Within HSE06, tetragonal CaPbSe2 [I4_1/amd] is found to have an assured complexity factor of the electrons in HSE06 of 12.0, an assured density-of-states mass of the electrons in HSE06 of 1.21 mₑ, a least vertical distance from the electrons' band to the next, near its edge, in HSE06, up to 5 eV of 0.00 eV and a mean mass of the heavier carrier in HSE06 of 0.23 mₑ.